First-principles data

| compound | space group | case | functional | substitution energy [eV] |
|---|---|---|---|---|
| orthorhombic Sr2Au3Ga | Pmm2, #25 | Al substitutional on Ga, sublattice concentration 1/4 | PET-OMat-S (machine-learned potential) | 0.12 |
| orthorhombic MgVO3 | Cmcm, #63 | Bi substitutional on vanadium, sublattice concentration 1/8 | DFT (PBEsol) | 4.04 |